HfSnSe3 in P21/m | r2SCAN+rVV10 | CB effective mass m_n* within the layers: 0.55 m₀ | electron density-of-states effective mass: 1.8 m₀ | N_C (300 K): 5.9e+19 cm⁻³ | ΔE to next CB: 0.28 eV | hole effective mass: 0.45 m₀ | in-plane hole effective mass: 0.39 m₀
C₂H₃CuN₄S in P2₁/c | r2SCAN+rVV10 | CB effective mass m_n* within the layers: 4.9 m₀ | electron density-of-states effective mass: 6.2 m₀ | N_C (300 K): 3.9e+20 cm⁻³ | ΔE to next CB: 0.00 eV | hole effective mass: 2.4 m₀ | in-plane hole effective mass: 2.2 m₀
CdMn2Br6 in C2/m | r2SCAN+U+rVV10 | CB effective mass m_n* within the layers: 0.40 m₀ | electron density-of-states effective mass: 0.41 m₀ | N_C (300 K): 6.5e+18 cm⁻³ | energy distance to the next-lowest conduction band with the same spin orientation: 0.25 eV | hole effective mass: 1.9 m₀ | in-plane hole effective mass: 1.3 m₀
CoSb2Se4 in C2/m | r2SCAN+rVV10 | CB effective mass m_n* within the layers: 13 m₀ | electron density-of-states effective mass: 6.9 m₀ | N_C (300 K): 4.5e+20 cm⁻³ | energy distance to the next-lowest conduction band with the same spin orientation: 0.13 eV | hole effective mass: 0.62 m₀ | in-plane hole effective mass: 0.44 m₀